Calculated properties

Compound  Symmetry  Case  Theory  Remark  Result
Ni-site B in amorphous Ni₆₀Nb₄₀  -  mean over sites  r²SCAN  not checked against measurements; a learned potential made the glass; only 2 sites gave a value; sites were chosen for an easy hop of the host's atom  Em into a neighbouring V_Ni 0.49 eV
F-terminated m-HfO₂(1̄11) (18.3 F nm⁻²)  -  ligand transfer F* + TiCl4 → Cl* + TiFCl3, which hands Cl to a top Hf atom (originally bonded to 5 F and 3 O; already with 2 Cl in place of as many F; already 2.8 Å from its original site), 1.31 nm² cell  HSE06-D3(BJ)//r2SCAN+rVV10  r2SCAN+rVV10 missed its lab check on barriers; a higher saddle may lie on the way; a ligand has nearly transferred in the adsorbed state; a lower path may exist; a more strongly bound state lies off this path; includes a rearrangement after desorption; the barrier may be largely the molecule's release from another site; the starting surface has a lower form; the surface is metastable, as it has a lower form  overall energy barrier, desorption included (largest energy rise from any state to any later state) 1.54 eV
pristine amorphous Al₂O₃ surface  -  ligand transfer O* + MoF6 → O-MoF5* + F*, which hands F to a top Al atom (originally bonded to 3 O), 1.11 nm² cell  HSE06-D3(BJ)//r2SCAN+rVV10  not checked against measurements; a higher saddle may lie on the way; a ligand has nearly transferred in the adsorbed state; one patch of a glass that a learned potential made  activation energy from the adsorbed state 0.13 eV
clean GaN(112̄0) surface  -  reaction Mg(C5H5)2(g) → MgC5H5* + C5H5* (dissociative adsorption; MgC5H5 goes to the Ga atom and C5H5 to the N atom) at two top atoms that face each other across a trough (bare Ga and bare N), 1.14 nm² cell  r2SCAN+rVV10  one fragment hasn't reached its own site  ΔZPE of reaction (separated reactants → product) 0.05 eV
Co thermal ALD on Co(0001) with CoH(PF₃)₄ as the precursor and CH₃OH as the co-reactant  -  doses: 10 Pa for 2 s then 100 Pa for 10 s, with 5 s purges  a mean-field microkinetic model on rev-vdW-DF2 (worse than guessing on published processes)  this model missed its lab check; may miss an oxide, with no Hubbard U; saturation is unsure, as dense layers rebuild the surface; unlimited, CVD-like growth from an endless supply of gas, with solid C favoured; the precursor alone deposits more if its residues can form a compound  net number of Co atoms deposited per unit area per cycle at 400 °C 1.4 atoms/nm²
Nb_5 cluster on the clean Ti-terminated TiN(111) surface  -  lowest form found, unreacted with the surface  GGA-PBEsol  the same calculation in r2SCAN+rVV10 missed its lab check; includes a change of the slab's own moment; the slab's magnetism may be an artefact  island binding energy per atom with respect to well-separated adatoms (> 0 if bound) 1.04 eV; energy to remove one atom from the cluster as an isolated adatom 1.16 eV; formation energy per atom with respect to bulk metal 0.75 eV; fragmentation energy into adsorbed clusters of 3 and 2 atoms 1.06 eV
α-quartz SiO₂  P3₂21, trigonal  defect pair of a fluorine dopant on an oxygen site and a magnesium dopant on a silicon site (F_{O}–Mg_{Si}), in its lowest form at each charge  DD-r2SCAN  the supercell may bias an open shell's anisotropy; not checked against measurements  formation energy sensitivity to equibiaxial tensile strain in the (001) plane for the defect with charge 0, ∂E_form/∂ε -46 meV/%; rate of change of the formation energy with uniaxial-stress tensile strain along [100], q = 0, lowest value over orientations -27 meV/%; rate of change of the formation energy with uniaxial-stress tensile strain along [100], q = 0, highest value over orientations -5 meV/%
CH₃CH₂I* → C₂H₅* + I* on Rh(111) already carrying 3.0 × 10¹⁴ CH₂CHCH₂/cm²  -  1.01 nm² cell  harmonic transition-state theory on rev-vdW-DF2  this method missed its lab check on clean surfaces' barriers; any barrier to entering the layer is left out  common logarithm of the reaction probability per surface collision from the gas phase at 300 °C, layer blocking not included -0.1
a-InGaZnO (In:Ga:Zn = 2:1:3)  -  O atom (of a hydroxyl; neighbours In at 2.12 Å (which has 4 O), In at 2.32 Å (5 O), In at 2.60 Å (6 O); H at 0.973 Å; 0.97 Å from the defect) at interstitial H (charge +1; as a hydroxyl; nearest metals In at 2.5 Å, In at 2.7 Å, In at 2.8 Å, Zn at 2.9 Å and Zn at 3.1 Å)  r²SCAN  not checked against measurements; a learned potential made the glass; without the cell's charged background, about 0.2 eV higher per unit of positive charge; with the core hole its sign may differ  O 1s binding energy shift in the initial-state approximation, relative to the O mean in the pristine film 1.29 eV; initial-state oxygen 1s core-electron binding energy minus that of the same atom without the defect 1.48 eV
(111)-oriented Si with 100% of its top-layer atoms carrying one OH apiece  -  etch step (*Si)3Si(OH) + H2O(g) → (*Si)2Si(OH)2 + *SiH (H2O breaking the Si-Si back bond), 1.15 nm² cell  HSE06-D3(BJ)//r2SCAN+rVV10 with a CCSD(T) cluster correction  not checked against measurements  pre-reaction adsorption energy (negative = favorable) -0.75 eV; energy change on forming the product from the separated reactants -0.41 eV
H(ads) on Ir(111) with an existing CO coverage of 3.9 nm⁻²  -  1.03 nm² cell  rev-vdW-DF2  -  shortest H-Ir distance (adsorbate H, surface Ir) 1.60 Å
Ru(0001) with 0.25 ML of O in hcp hollows, (2×2)  -  band of the antisymmetric Ru-O stretch of O bonded to Al and three Ru (one mode per cell) at the reacting site after the step AlMe3 → AlMe2* + Me*, 1.0 nm² cell  GGA-PBEsol  the product may have lower forms  bond length averaged over the stretching bonds 2.107 Å
BN  F4̄3m, cubic  defect pair of a carbon dopant on a boron site and an interstitial hydrogen atom (C_{B}–Hᵢ), charge -2, C1 but nearly Cs symmetry, local vibrational mode: the 3rd highest of 3, a bend or wag of H across its bond to C  PBEsol at r2SCAN's lattice  -  harmonic wavenumber 1382 1/cm
tetragonal SrTiO₃  I4/mcm, tetragonal  ruthenium dopant on a titanium site (Ru_{Ti}), charge 0, spin 1, about C1 symmetry, nucleus: O with 1 Ti at 1.89 Å, 1 Ru at 2.00 Å and 3 Sr at 2.68 to 2.78 Å, 2.0 Å from the atom with the most spin  HSE  some of the distortion may be the host's own  isotropic hyperfine parameter a for ¹⁷O 0.34 MHz; ¹⁷O dipolar hyperfine coupling T (A∥ = a_iso + 2T) -2.87 MHz; quadrupolar coupling constant χ of oxygen-17 -3.83 MHz; asymmetry parameter η 0.21; spin density integrated over the atom's Voronoi cell 0.031 electrons; net p-electron spin within the atom's projector augmented-wave sphere 0.017 electrons
HfZrO4  Pc  C on O's site next to interstitial H, on the O site with 2 Hf + 1 Zr neighbours at a mean 2.11 Å, net spin 1 μB at charge +2 and 0 μB at charge +1, in a metastable form at charge +1  HSE  it has rearranged away from the named sites; one charge is never the lowest (negative U); the host also self-traps holes; such values missed their lab check  emission FWHM at 0 K for hole capture in charge state +1 0.54 eV
adsorbed Ag monomer on Cu(110) stretched biaxially by 1.5%  -  -  transition-state theory on RPBE with r2SCAN+rVV10's prefactor  not checked against measurements; the prefactor is assumed, and may be tenfold off  exchange rate per path with a surface atom at 25 °C 94000 s⁻¹; exchange rate per path with a surface atom at 100 °C 2.7e+06 s⁻¹; exchange rate per path with a surface atom at 250 °C 1.2e+08 s⁻¹; exchange rate per path with a surface atom at 400 °C 1e+09 s⁻¹